ordered RhGe$_{0.75}$Si$_{0.25}$ (No. 6) by r2SCAN => elastic tensor component C$_{11}$ 359 GPa, elastic tensor component C$_{12}$ 138 GPa, elastic tensor component C$_{13}$ 138 GPa, elastic tensor component C$_{22}$ 168 GPa, elastic tensor component C$_{23}$ 167 GPa, elastic tensor component C$_{33}$ 293 GPa
barium gold fluoride (Ba$_{8}$Au$_{5}$F) (No. 82) by r2SCAN => nearest-neighbour bond length d(Ba–F) 2.79 Å, nearest-neighbour bond length d(Ba–Au) 3.15 Å
Pd2CuAu2 (C2/m) by r2SCAN => ħω_p 6.11 eV, RMS Fermi velocity 8.27 ×10⁵ m/s, bulk resistivity × electron mean free path 11.2 ×10⁻¹⁶ Ω m², smallest intraband plasma frequency 5.73 eV, Drude plasma energy (maximum over directions) 6.62 eV, ρλ along the most favorable axis 9.11 ×10⁻¹⁶ Ω m²
CoNi$_{2}$Ir intermetallic (No. 119) by r2SCAN => magnitude of the Co spin magnetic moment with spin-orbit coupling 2.11 Bohr magnetons, magnitude of the Ni spin magnetic moment with spin-orbit coupling 0.82 Bohr magnetons, magnitude of the Ir spin magnetic moment with spin-orbit coupling 0.80 Bohr magnetons, total spin magnetization with SOC 4.33 μB per formula unit
K2TiTeS2 (Cmcm) by r2SCAN+rVV10 => average Bader volume of K 21.9 Å³, average Bader volume of Ti 10.1 Å³, average Bader volume of Te 53.3 Å³, average Bader volume of S 31.1 Å³
KEuGeS4 (P21) by r2SCAN+rVV10 => interband contribution to ε$_{2}$ at 0.5 eV 5.7, interband contribution to ε$_{2}$ at 0.75 eV 3.8, interband contribution to ε$_{2}$ at 1 eV 3.0, interband contribution to ε$_{2}$ at 1.25 eV 2.3, interband contribution to ε$_{2}$ at 1.5 eV 1.2, interband contribution to ε$_{2}$ at 2 eV 0.77
Tl2PaI4Br2 (C2/m) by r2SCAN+rVV10 => depth of the opposite-spin VBM below the overall VBM 1.61 eV, energy separation between the spin-up and spin-down conduction band minima 0.42 eV
lanthanum rhodium phosphide (La$_{4}$Rh$_{8}$P$_{9}$) (No. 63) by r2SCAN => ρλ along the worst axis 84.4 ×10⁻¹⁶ Ω m²